With DFT-HSE06, we obtain for ZnInAsS (R3m) a calculated band gap of 0.91 eV.

Calculations on monoclinic gallia (+1% biaxial strain parallel to (001)) with DFT-PBEsol yield a static dielectric constant of 12.0. Measurements on unstrained Ga2O3 (β, monoclinic, C2/m) find a static permittivity of 10.

With TM, we obtain for ScZrTi$_2$As$_2$ (I4mm) a volume of 17.5 Å³ per atom.

Calculations on TaMoN$_2$ (Pmma) with DFT-r2SCAN yield a formation energy of -0.80 eV per atom.

Calculations on TaNi$_2$As$_2$ (P-3m1) with DFT-HSE06 yield a density of states within about 0.2 eV of the Fermi level of 0.300 states/eV per atom.

Calculations on SmTlSe$_2$ (R-3m) with DFT-PBEsol yield a lowest optical phonon at the zone centre (negative if imaginary) of 45.82 cm⁻¹.

Calculations on Be$_2$Zn$_3$CdSe$_2$Te$_4$ (C2) (+2% [100] uniaxial strain) with DFT-HSE06 yield a longest distance from Be to its first shell of neighbours of 2.476 Å and a mean transverse strain of -0.658 %.

With r2SCAN+SOC, we obtain for InGa$_2$AlSb$_2$As$_2$ (Cm) a formation energy of -0.33 eV per atom.

Calculations on LiZn2GaAl (F222) with DFT (LDA) yield a density of states within about 0.4 eV of the Fermi level of 0.337 states/eV per atom.

With DFT-PBEsol, we obtain for Ag$_2$Ru$_5$ (I4/mmm) a volume of 14.3 Å³ per atom.

With DFT-PBEsol, we obtain for La3Y3Zn3Al2Ga (Imm2) a formation energy of -0.38 eV per atom.

Calculations on NaCuC2 (P4/mmm) with DFT-HSE06 yield a calculated band gap of 2.20 eV.